Crystal; System; Theory; Remark; Adsorption Gibbs free energy ΔG_ads(T, p) at T = 200 °C and p = 10 Pa, harmonic approximation [eV]; Adsorption Gibbs free energy ΔG_ads(T, p) at T = 300 °C and p = 10 Pa, harmonic approximation [eV]; Adsorption Gibbs free energy ΔG_ads(T, p) at T = 400 °C and p = 10 Pa, harmonic approximation [eV]
(CH3)3CNH2 surface species on a Mo3Si(110) slab with silicon termination; -; r2SCAN+rVV10//rev-vdW-DF2; the same calculation in rev-vdW-DF2 missed its lab check on binding energies; 0.06; 0.33; 0.60
TaI4 adsorbed on Al-terminated Al3Ta(110); -; r2SCAN+rVV10//rev-vdW-DF2; the same calculation in rev-vdW-DF2 missed its lab check on binding energies; -2.05; -1.76; -1.48
CO adsorbed on tetragonal MoSi2(110) with mixed Mo/Si termination; -; rev-vdW-DF2; this method missed its lab check on binding energies; -0.89; -0.66; -0.44
SiI3CH2CHCH2 adsorbed on the Ni/Si-terminated NiSi(111) surface; -; optB88-vdW//rev-vdW-DF2; the same calculation in rev-vdW-DF2 missed its lab check on binding energies; -0.39; -0.06; 0.27
C2H4 adsorbed on Mo/N-terminated β-Mo2N(001); -; RPBE//rev-vdW-DF2; the same calculation in rev-vdW-DF2 missed its lab check on binding energies; 0.65; 0.90; 1.15
Mo(N(CH3)2)4 adsorbed on Mo(110); -; optB88-vdW//rev-vdW-DF2; "the same calculation in rev-vdW-DF2 missed its lab check on binding energies; some starts fell apart, so it may be short-lived"; -2.24; -1.87; -1.51
Al(CH3CH(CH2)CH3)I2 adsorbed on Al-terminated Al3Ti(110); -; r2SCAN+rVV10//rev-vdW-DF2; "the same calculation in rev-vdW-DF2 missed its lab check on binding energies; an adsorbate has partly split; some starts fell apart, so it may be short-lived"; -0.78; -0.50; -0.21
cyclopentadiene (C5H6) on the mixed Al/Sc termination of Al3Sc(111); -; optB88-vdW//rev-vdW-DF2; the same calculation in rev-vdW-DF2 missed its lab check on binding energies; 0.14; 0.41; 0.68
AlI3 adsorbed on Al/Ir-terminated IrAl(110); -; RPBE//rev-vdW-DF2; the same calculation in rev-vdW-DF2 missed its lab check on binding energies; -0.60; -0.32; -0.06
adsorbed CH3CHCHC(CH3)O on Al-terminated θ-CuAl2(001); -; RPBE//rev-vdW-DF2; the same calculation in rev-vdW-DF2 missed its lab check on binding energies; 0.28; 0.58; 0.87
SiBr3I/t-WSi2(112) (Si-terminated); -; r2SCAN+rVV10//rev-vdW-DF2; "the same calculation in rev-vdW-DF2 missed its lab check on binding energies; an adsorbate has partly split"; 0.28; 0.53; 0.77
SiH2I2 surface species on a CoSi2(111) slab with silicon termination; -; optB88-vdW//rev-vdW-DF2; the same calculation in rev-vdW-DF2 missed its lab check on binding energies; 0.66; 0.91; 1.16
SiBr2I2 adsorbed on Si-terminated C54-TiSi2(111); -; r2SCAN+rVV10//rev-vdW-DF2; the same calculation in rev-vdW-DF2 missed its lab check on binding energies; 0.73; 1.00; 1.27
N2 adsorbed on Al-terminated γ-TiAl(110); -; rev-vdW-DF2; this method missed its lab check on binding energies; -0.04; 0.21; 0.46
SiCl3CH2CHCH2 adsorbed on Si-terminated PtSi(011) (axes b < a < c); -; rev-vdW-DF2; this method missed its lab check on binding energies; -0.26; 0.05; 0.36
chd adsorbed on Ru(10-11); chd: 1,3-cyclohexadiene; RPBE//rev-vdW-DF2; "the same calculation in rev-vdW-DF2 missed its lab check on binding energies; some starts fell apart, so it may be short-lived"; 0.44; 0.74; 1.03